formula & symmetry & observed & theory & remark & net moment [μB/atom] \\
\hline
Y$_{12}$Ni$_{6}$Zn & Im$\bar{3}$ & - & r²SCAN & the magnetic order is undecided & 0.10 \\
Hf$_{2}$IrGe & P2$_{1}$/m & - & r²SCAN & - & 0.00 \\
Ta$_{2}$Pt$_{3}$Se$_{8}$ & Pbam & - & r²SCAN & - & 0.00 \\
Y(OH)S & Pnma & - & r²SCAN & - & 0.00 \\
AgGa$_{5}$Se$_{4}$S$_{4}$ & P$\bar{4}$2m & - & r2SCAN+rVV10 & - & 0.00 \\
Nb$_{2}$Te & C2/m & - & r²SCAN & - & 0.00 \\
Zn$_{2}$InSbO$_{6}$ & R3 & - & HSE06 & - & 0.00 \\
Cs$_{2}$SnTe$_{5}$ & I4/mcm & - & r2SCAN+rVV10 & - & 0.00 \\
TaMn$_{3}$Pd$_{12}$ & P4/mmm & - & r²SCAN & the magnetic order is undecided & 0.89 \\
Ca$_{4}$Au$_{3}$Sb & Im$\bar{3}$m & - & r2SCAN+rVV10 & - & 0.00 \\
Sr$_{2}$IrO$_{4}$ & I4/mmm & Sr2IrO4 (I41/acd): saturation moment per atom 0.02 μB (weak ferromagnetic net moment from canted spins) & r²SCAN & the magnetic order is undecided & 0.14 \\
Li$_{2}$Ba$_{6}$Zn & Fmmm & - & LDA & - & 0.00 \\